Calculated properties

Compound & Space group & System & Method & Remark & Result & experimental value \\
\hline
gamma-Si3N4 & Fd-3m & (001) in-plane biaxial strain of +1.6% & PBEsol & doubtful & strain energy 7.439 meV/atom & - \\
Cu2 Ni6 Pd1 Sn3 & P-3m1 & - & PET-OMat-S (machine-learned potential) & without LO-TO splitting & maximum zone-center phonon frequency (no LO-TO splitting) 238 cm⁻¹ & - \\
B2 ZrRu & Pm-3m & - & PBE & - & E_form -0.6 eV/atom & formation enthalpy -150 kJ/mol, or -0.79 eV/atom (calorimetry) \\
Ba2 O6 Ta1 Y1 & P4/mmm & ε_[110] = +2%, uniaxial & PBEsol & - & average transverse strain -0.358 % & - \\
Al1 Li1 O6 Zr2 & P4/mmm & - & PBEsol & doubtful & DOS within ~0.2 eV of EF 0.094 states/eV per atom & - \\
ordered Si1.5Ge0.5C & I-4m2 & (001) in-plane biaxial strain of -1.5% & PBEsol & doubtful & strain energy 5.209 meV/atom & - \\
pseudocubic CdIn2Se4 & - & (001) in-plane biaxial strain of -0.5% & LDA & - & mh* (harmonic average over directions) 0.709 m0 & - \\
Ag1 Er1 Sn1 & F-43m & - & WC & - & DOS within ~0.2 eV of EF 6.191 states/eV per atom; average electron speed at the Fermi level 0.376 10⁵ m/s; spin polarisation of the electronic states near the Fermi level -94.30 %; highest spin moment of any atom 2.496 μB & - \\